Computed values

Task: estimate the r2SCAN+rVV10 result for Ba<sub>3</sub>BeO<sub>4</sub> in R-3c, #167.
Answer: shear elastic modulus 34 GPa and E 88 GPa

Q: What does r²SCAN give for Pb<sub>2</sub>ZnSeF<sub>4</sub> in Imm2, #44?
A: The shear elastic modulus is 22 GPa and the E is 58 GPa.

Q: What does r²SCAN give for CaY2O4 in Pnma?
A: The shear elastic modulus is 64 GPa and the E is 159 GPa.

Q: What does r²SCAN give for Li2ThGe2 in I4/mmm?
A: The shear elastic modulus is 46 GPa and the E is 111 GPa.

Q: What does r²SCAN give for Ca<sub>3</sub>Bi<sub>2</sub>Fe<sub>2</sub>O<sub>9</sub> in Cmc2<sub>1</sub>, #36?
A: The shear elastic modulus is 16 GPa and the E is 41 GPa.

Q: What does r2SCAN+U+rVV10 give for Ni6Mo2Sb2O17 in P-1?
A: The shear elastic modulus is 49 GPa and the E is 123 GPa.

Q: What does r²SCAN give for LaSc<sub>3</sub>TaCN<sub>4</sub> in C2/m, #12?
A: The shear elastic modulus is 74 GPa and the E is 192 GPa.

Task: estimate the r2SCAN+rVV10 result for Hg2CdTeSe2 in Cmc21.
Answer: shear elastic modulus 13 GPa and E 35 GPa

Task: estimate the r²SCAN result for RbNaDy<sub>2</sub>O<sub>4</sub> in R-3m, #166.
Answer: shear elastic modulus 55 GPa and E 138 GPa

Task: estimate the r²SCAN result for FeCo<sub>11</sub> in P-3m1, #164.
Answer: shear elastic modulus 97 GPa and E 252 GPa

Q: What does r2SCAN+U give for Mg7Mn5Fe5Ge6O32 in P-1?
A: The shear elastic modulus is 79 GPa and the E is 206 GPa.

Q: What does r²SCAN give for Nb<sub>6</sub>Ni<sub>16</sub>Si<sub>7</sub> in Fm-3m, #225?
A: The shear elastic modulus is 121 GPa and the E is 311 GPa.

Task: estimate the r2SCAN+rVV10 result for Bi2SeS2 in R-3m.
Answer: shear elastic modulus 21 GPa and E 52 GPa

Task: estimate the r²SCAN result for SrScGaGeO<sub>6</sub> in P2<sub>1</sub>/c, #14.
Answer: shear elastic modulus 60 GPa and E 153 GPa

Task: estimate the r²SCAN result for Na5InO4 in Pmmn.
Answer: shear elastic modulus 24 GPa and E 63 GPa

Task: estimate the r2SCAN+rVV10 result for Ba<sub>2</sub>NbAs<sub>3</sub> in Pnma, #62.
Answer: shear elastic modulus 21 GPa and E 55 GPa

Task: estimate the r²SCAN result for NaBiS<sub>2</sub> (sodium bismuth sulfide) in Ccc2, #37.
Answer: shear elastic modulus 26 GPa and E 63 GPa

Q: What does r²SCAN give for TiSbTe in P4/nmm, #129?
A: The shear elastic modulus is 32 GPa and the E is 84 GPa.

Q: What does r²SCAN give for MgIrSi in Pnma, #62?
A: The shear elastic modulus is 69 GPa and the E is 182 GPa.

Q: What does r2SCAN+rVV10 give for Ca3GeSe3S in R3m?
A: The shear elastic modulus is 31 GPa and the E is 78 GPa.

Q: What does r²SCAN give for Na<sub>3</sub>CuNb<sub>2</sub>Sb<sub>2</sub>O<sub>12</sub> in P-1, #2?
A: The shear elastic modulus is 30 GPa and the E is 81 GPa.

Task: estimate the r2SCAN+rVV10 result for Sc<sub>5</sub>BiSb<sub>4</sub> in I4/m, #87.
Answer: shear elastic modulus 41 GPa and E 102 GPa

Q: What does r²SCAN give for MgScHfN3 in C2/m?
A: The shear elastic modulus is 155 GPa and the E is 372 GPa.

Q: What does r²SCAN give for La<sub>6</sub>SnGe<sub>2</sub>S<sub>14</sub> in P3, #143?
A: The shear elastic modulus is 30 GPa and the E is 77 GPa.